Calculated properties

Q: What does vdW-DF3-opt1 give for a thin (110)-oriented layer of Al5RhRu4 (about 9 Å thick ({310} on the underlying cubic axes))?
A: The density of states within about 0.2 eV of the Fermi energy is 0.856 states/eV per atom.

Task: estimate the LDA result for the (010) surface of SrAgBiSe3 (space group P21/m) (8.4 Å film).
Answer: ionization potential (IP) 5.38 eV

Task: estimate the PBEsol result for Na substituting for Ni in L10 NiPt (space group P4/mmm) (1 in 16).
Answer: a 2.689 angstrom, unit-cell edge length c 3.595 angstrom, average distance from the impurity site to the 12 nearest atoms 2.686 angstrom and relative change in volume per atom 1.223 %

Task: estimate the r2SCAN result for the Ni_Cu defect in 2H-CuYO2 (space group P63/mmc) (1 in 8).
Answer: total magnetic moment per cell 1.002 μ_B and maximum atom-resolved spin moment 0.916 μ_B

Q: What does HSE06 give for Li substituting for Pd in PdAl2 (space group Fm-3m) (1 in 8)?
A: The ΔE_sub is 2.85 eV.

Task: estimate the PBEsol result for Cr substituting for V in VCo3 (space group Pm-3m) (1 in 8).
Answer: ΔE_sub 0.85 eV

Task: estimate the r2SCAN result for orthorhombic PtNiSc2Se7 (space group Imma).
Answer: mass per unit volume 6.324 g/cc, nearest-neighbor distance averaged over all atoms 2.486 angstrom, a 8.659 angstrom, length of lattice vector b 8.808 angstrom, unit-cell edge length c 12.35 angstrom and average distance between Ni and its 6 nearest neighbours 2.404 angstrom

Q: What does LDA (VWN) give for orthorhombic WTa2Ge6 (space group C222)?
A: The density of states within about 0.4 eV of the Fermi energy is 0.337 states/eV per atom.

Q: What does HSE06 give for a 2D form of ZrHfS2Te2?
A: The ionization potential (IP) is 5.33 eV.

Task: estimate the r2SCAN+rVV10 result for NbSn4S8Se2 (space group P-3m1).
Answer: density of states within about 0.4 eV of the Fermi energy 0.169 states/eV per atom

Task: estimate the vdW-DF-cx result for the neutral Zn_Mg defect (next to 2 Ba, 9 Mg and 1 Zn) in triclinic ZnMg11Ba (space group P-1) (26-atom cell, from the pure elements) (remark: doubtful: it includes the strain energy of another functional's geometry).
Answer: formation enthalpy 0.08 eV

Task: estimate the SevenNet-0 (machine-learned potential) result for the neutral V_F defect in hexagonal AgNaF2 (space group P63/mmc) (32-atom cell, from the pure elements).
Answer: formation enthalpy 3.03 eV

Q: What does r2SCANh give for ScAg2CoF7 (space group Imma) (remark: not the ground state)?
A: The maximum atom-resolved spin moment is 2.693 μ_B.

Task: estimate the BEEF-vdW result for the neutral Ge_i defect in triclinic La6GeAs3S2 (space group P-1) (36-atom cell).
Answer: density of states within about 0.4 eV of the Fermi energy 0.368 states/eV per atom

Task: estimate the HSE06 result for tetragonal Ni2IrTiGe2 (space group P4mm).
Answer: calculated band gap Eg 0.00 eV

Task: estimate the Hartree-Fock+SOC result for tetragonal InHg2AgTe4 (space group I-42m).
Answer: calculated largest Eg near the Fermi energy 5.335 eV and calculated HOMO-LUMO energy gap ΔEHL 5.335 eV